{"compound": "alpha-quartz SiO2", "space_group": "P3221", "system": "Hf on Si's site next to interstitial Na, charge 0, spin 1/2, about C1 symmetry, nucleus: Na with 6 O at 2.12 to 2.47 Å, part of the defect, 3.2 Å from the atom with the most spin", "method": "PBEsol on HSE06 geometries", "remark": "this charge is never the stable one; the isotropic part lacks core polarization", "isotropic ²³Na HFCC [MHz]": 27.5, "b(²³Na) [A∥ = a + 2b] [MHz]": 0.45}